Computed values

compound  space group  theory  remark  result
Zr2GeAs  R-3m  r2SCAN meta-GGA  -  real dielectric function ε1(633 nm) 13; imaginary dielectric function ε2(633 nm) 17
La6ZnGa  I4/mmm, tetragonal  r2SCAN meta-GGA  metallic, and in good metals electrons carry most of the heat  B/G 1.66; longitudinal sound velocity vL 3.18 km s⁻¹; transverse acoustic velocity 1.83 km s⁻¹; average acoustic velocity 2.04 km s⁻¹; ΘD 190 K; theoretical minimum κL 0.37 W/(m·K)
NaCa3MgFeSi4O14  P1, triclinic  r2SCAN+U  -  mean combined spin moment of each Fe atom and the polarization it induces 5 μ_B
CaLaPt10Sb2  R-3, rhombohedral  r2SCAN meta-GGA  -  E_f -0.69 eV per atom
La2NiPt4Ga3  P-4m2, tetragonal  r2SCAN meta-GGA  -  La-5d N(EF) per eV per La atom 0.56; La-4f N(EF) per eV per La atom 0.089; Ni-3d N(EF) per eV per Ni atom 0.97; Pt-5d N(EF) per eV per Pt atom 0.24; Ga-4s N(EF) per eV per Ga atom 0.075; Ga-4p N(EF) per eV per Ga atom 0.39
Pb2In(PO4)(P2O7)  P21/c  r2SCAN meta-GGA  -  E_f -2.19 eV per atom
AcGaIO6  P312, trigonal  r2SCAN meta-GGA  -  total spin moment M_spin with spin–orbit coupling (SOC) 0.98 μB per formula unit
Mg3IrPd2Sn3  P-62m, hexagonal  r2SCAN meta-GGA  -  average Bader volume per Mg atom 5.8 Å³; average Bader volume per Ir atom 30.2 Å³; average Bader volume per Pd atom 23.0 Å³; average Bader volume per Sn atom 24.1 Å³
Ca2AgIn  Pmma, orthorhombic  r2SCAN meta-GGA  -  D(EF) 0.57 per eV per atom
KAg2CuSe2  C2/m, monoclinic  r2SCAN+SOC  -  valence-band spin splitting 0.00 meV; valence-band spin-splitting coefficient α 0.00 eV Å; spin-orbit-induced spin splitting in the conduction band 0.00 meV; conduction-band spin-splitting coefficient α 0.00 eV Å
Pd3Pt  Cmmm  r2SCAN meta-GGA  -  mean net atomic charge of Pd from Bader analysis 0.06 e; mean net atomic charge of Pt from Bader analysis -0.19 e
MnI3  C2/m, monoclinic  r2SCAN+U+rVV10  -  atomic volume 34.5 Å3/atom